Simulation summary

Calculations on the gas-phase reaction Al(dmap)(CH3)2 → Al(dmap)(CH3) + CH3 (dmap: 1-dimethylamino-2-propoxide) with a collision-limit estimate on PBE0-D3(BJ) with Lindemann falloff (remark: not checked against measurements) yield an upper-limit log10 k (k in s⁻¹) at 300 °C with 100 Pa of N2 as bath gas of -13.4.

Calculations on H interstitial in amorphous InGaZnO4 (cooling rate 3 K/ps) with HSE06 (relaxed in HSE06) (remark: a learned potential made the glass; not checked against measurements; some of its traps are shallow in r2SCAN, and may ionise in a larger cell) yield a site-to-site spread (1σ) in the energy of an OH group next to two trapped electrons, referenced to the hydride, for charge state -1 of 0.35 eV.

With r²SCAN+rVV10, we obtain for isolated titanium adatom on an unsupported 2H-WSe2 monolayer (remark: the same atoms are lower as another defect; not checked against measurements) a binding energy of the free neutral atom to the sheet (positive if bound) of 1.56 eV.

Calculations on the gas-phase reaction SiMe3(OiPr) → SiMe2(OiPr) + Me with a collision-limit estimate on ωB97M-V//PBE0-D3(BJ) (remark: not checked against measurements) yield an upper bound on log10(k∞/s⁻¹) at 200 °C of -25.2, an upper bound on log10(k∞/s⁻¹) at 300 °C of -17.5 and an upper bound on log10(k∞/s⁻¹) at 400 °C of -12.1.

Calculations on a C atom (in C2H6N; bonded to 3 H and N; one of 4 alike) of reacted Sn(NMe2)4 (split into C4H12Cl2N2Sn (with Cl2 from the slab, with no bond to the surface) and 2 × C2H6N (on Si)) on dimerized Si(100) (2×1) with a monolayer of Cl, one on each dimer atom (θ = 0.85 nm⁻²) with HSE06 ΔSCF on r²SCAN+rVV10 geometries (remark: its lab check passed, but had no case like this; other products may be lower) yield a C 1s BE (vs. E_vac of the adsorbate-free surface, one-point calibration to experiment) of 290.34 eV.

Calculations on the aqueous equilibrium [Mg(NH2OH)(H2O)5]²⁺ ⇌ [Mg(NH2OH)(OH)(H2O)4]⁺ + H⁺ (ligand, in any protonation state: hydroxylamine) with PBE0-D3(BJ)/SMD//B3LYP-D4 with 12 explicit outer waters (remark: the same calculation in ωB97M-V/SMD missed its lab check; the method's mean absolute error on like measurements is 2.2 log units) yield a pKa (25 °C) of 6.7.

With DFT-LDA, we obtain for Mg and Hf co-doped wurtzite GaN (16.7% and 16.7% of cation sites, respectively) (cell and ions relaxed to zero stress, one Ga32Mg8Hf8N48 SQS cell, single ferroelectric domain) (remark: not checked against measurements) an elastic stiffness coefficient c11 (Voigt notation) of 288 GPa, an elastic stiffness coefficient c12 (Voigt notation) of 135 GPa, an elastic stiffness coefficient c13 (Voigt notation) of 116 GPa, an elastic stiffness coefficient c33 (Voigt notation) of 251 GPa and an elastic stiffness coefficient c44 (Voigt notation) of 77 GPa.

With r²SCAN ΔSCF on r²SCAN+rVV10 geometries, we obtain for a C atom (in C5MoO5; bonded to O and Mo; C-O 1.15 Å, C-Mo 2.04 Å; one of 4 alike) of the adsorbed product of the step Mo(CO)6 → Mo(CO)5* + CO on α-cristobalite SiO2(101) slab with single (Q3) silanols at a coverage of 4.9 nm⁻² (θ = 0.61 nm⁻²) (remark: its lab check passed, but had no case like this; the product may have lower forms) a C 1s BE (vs. E_vac of the adsorbate-free surface, one-point calibration to experiment) of 292.28 eV.

With HSE06 on r²SCAN geometries, we obtain for a Ga atom (bonded to 4 O; 2.80 Å from the defect) at an O vacancy (charge +2; the missing O was bonded to 1 In and 2 Ga; nearest metals Ga at 2.3 Å, In at 2.3 Å, Ga at 2.8 Å, Ga at 3.2 Å and Ga at 3.2 Å) in amorphous multicomponent oxide with In, Ga and Zn cations in a mole ratio of 1:3:2 (remark: such values missed their lab check; a learned potential made the glass) a ⁷¹Ga QCC (C_Q) of -9.3 MHz.

Calculations on interstitial carbon diffusion in magnesium monoxide in Fm-3m (path: the lowest for long-range travel, charge 0) with DFT (PBEsol) (remark: the supercell may bias an open shell's anisotropy; not checked against measurements) yield a minimum ∂Em/∂ε_biax over orientations, (001) plane, tensile strain positive of -175 meV/%, a biaxial strain sensitivity of the activation energy for migration, (001) plane, tension positive, signed maximum over orientations of 70 meV/%, a lower limit over orientations of the slope of hopping barrier versus tensile strain, uniaxial loading along [110] of -124 meV/% and a maximum strain derivative of the migration barrier over orientations, uniaxial stress along [110] (tensile strain positive) of 33 meV/%.

Calculations on the initial uptake of HfCl4 after the inhibitor pyrrole (100 Pa; a full layer wherever it stays) on pristine Cu(111) compared to a-HfO2 with a surface OH density of 6.7 per nm² (partial pressure of the precursor: 10 Pa) with transition-state theory on rev-vdW-DF2//r²SCAN+rVV10 (no better than guessing on published processes) (remark: this method missed its lab check on sticking probabilities; first steps on ideal surfaces, not a film's selectivity; one patch of a glass that a learned potential made; the limits are for a further step that takes 1 s or no time; this approach missed its lab check on selectivity; uptake on Cu(111) is rough; uptake on HfO2 is rough) yield a lower limit of log_10[R_uptake(Cu(111))/R_uptake(HfO2)] at 150 °C of -8.8 and an upper bound of log_10(r_Cu(111)/r_HfO2), r = uptake rate, at 150 °C of 0.0.

Calculations on the reaction Hf(OtBu)4 → Hf(OtBu)3* + OtBu* (Hf(OtBu)4 = tetrakis(tert-butoxo)hafnium) at a full inhibitor layer of acetylacetone (enol) (bound by Hacac → C5H7O2* + ½ H2; 2.5 per nm²) on Ru(0001) (clean surface) (1.57 nm² surface unit cell, gas-phase pressure of 10 Pa) with transition-state theory on rev-vdW-DF2//r²SCAN+rVV10 (remark: not checked against measurements; an unconfirmed saddle; the inhibitors move aside, over an unknown barrier; with estimated vibrations) yield a log10 of the surface reaction rate constant relative to the adsorbed state, k in s⁻¹, T = 250 °C of -12.2.

With B2GP-PLYP-D3(BJ)//ωB97X-D3(BJ), we obtain for the gas-phase dissociative ionization e⁻ + TaF5(OMe2) → TaF5⁺ + Me2O + 2 e⁻ (remark: not checked against measurements) a thermochemical onset at 0 K of 14.57 eV.

With ωB97M-V/SMD//B3LYP-D4 with no outer waters, we obtain for [Al(H2O)6]^3+ + C5H7NO4^2- = [Al(C5H8NO4)(OH)(H2O)4]^+ + H2O (aqueous) (ligand, in any protonation state: L-glutamate) (remark: this method missed its lab check; the method's mean absolute error on like measurements is 8.1 log units) a log₁₀ K_bind (25 °C) of 26.9 and a standard-state reaction Gibbs free energy (25 °C) of -153.6 kJ mol⁻¹.

Calculations on carbon substituted for silicon near the interface of SiO2 with the (1-100) face of 4H-SiC (4-fold C-coordinated site in 4H-SiC, 2.0 Å away from interface 1) with HISS (remark: one site in one model; the same calculation in HSE06 missed its lab check) yield an effective correlation energy U_eff at charge state 0 of 2.60 eV and an effective correlation energy U_eff at charge state -1 of 0.63 eV.

With HSE06 hybrid DFT, we obtain for H_i defect in amorphous In-Ga oxide, cation ratio In:Ga = 1:5 (180-atom cell, configuration 3, Fermi energy at the conduction band edge, ½H2 reference) (remark: a learned potential made the glass; not checked against measurements; includes a lasting rearrangement of the glass) an E_form at the most stable site (OH beside 2 trapped e⁻, q = -1) of 0.36 eV.